{"formula": "NbAs", "sg": "I41md", "case": "unsupported 4.12-nm-thick nanosheet with (001) faces, made, 28 atomic layers, unlike faces with the top one Nb-terminated", "xc": "RPBE on rescaled r2SCAN geometries", "density of states at the Fermi level [states/(eV atom)]": 0.214}
{"formula": "W", "sg": "Im-3m", "case": "randomly distributed F_W substitutional defects, 12.0 per 100 lattice sites", "xc": "DFT (PBEsol)", "remark": "the lattice partly rebuilt itself on relaxing", "density of states at the Fermi level [states/(eV atom)]": 0.54}